First-principles data

r2SCAN+rVV10 gives the etch step (*Ge)SiI3 + H(g) → *Ge• + SiHI3(g) (H• breaking the last Si-Ge back bond, from the Si side) on Ge(111) surface with each topmost Ge atom bonded to one H atom (A_cell = 1.25 nm²) (remark: not checked against measurements) an energy of adsorption before reaction (negative = favourable) of -0.09 eV, an overall reaction energy (isolated reactants to isolated products) of -0.94 eV, a final-state energy relative to the separated reactants (products still adsorbed) of -1.36 eV and an E_des of the gaseous product of 0.42 eV.
ωB97M-V/SMD//B3LYP-D4 gives F⁻ attack on a SiF₃-OSi(OH)₃ cluster representing SiO₂ with Si–O bond rupture in aqueous medium (with 6 extra explicit water molecules and 1 M etchant, via an associative route) (remark: this method missed its lab check) a ΔGRC relative to isolated reactants (T = 25 °C) of -2.7 kJ/mol, a Gibbs free energy change at 25 °C from the separated reactants to transition state 1 (Si-F bond-forming step) of -2.4 kJ/mol, a Gibbs free energy of the first intermediate (adduct) relative to the separated reactants at 25 °C of -49.6 kJ/mol, a ΔG_TS2 relative to the free reactants (Si-O bond forming, T = 25 °C) of -31.0 kJ/mol, a relative Gibbs energy of the adduct INT2 (25 °C, separated reactants as zero) of -52.5 kJ/mol and a free energy of adduct intermediate IM3 with respect to the isolated reactants at 25 °C of -27.3 kJ/mol.
DFT (r2SCAN) gives Pd solute atom at the [0001]-tilt Σ7 (213̄0) symmetric GB in hexagonal close-packed Ru (solute on the Ru site 1.1 Å away from the interface plane, boundary area of 0.61 nm² per solute atom) (remark: this method missed its lab check) an energy change on moving the solute from a substitutional site in bulk Ru to the segregation site of -0.30 eV.
DD-r2SCAN gives Tc on a lattice site in C in Fd3̄m (total magnetic moment 1 μB for q = 0 and 0 μB for q = -1) a ΔQ (0/-1) of 0.18 amu^½ Å and a maximum atomic displacement between charge states 0 and -1 of 0.01 angstrom.